DFT results

r2SCAN+rVV10 gives wurtzite GaN co-doped with Ca (4.17% of cation sites) and Hf (4.17% of cation sites) (zero stress, single Ga$_{44}$Ca$_{2}$Hf$_{2}$N$_{48}$ SQS, homogeneous polarization switching via the nonpolar h-BN-like phase) (remark: this method missed its lab check; real films switch at far lower fields) an ideal coercive field from the steepest point of the switching energy profile, forward of 35.9 MV/cm and a theoretical intrinsic coercivity from the steepest slope of the polarization-reversal path, backward of 34.9 MV/cm.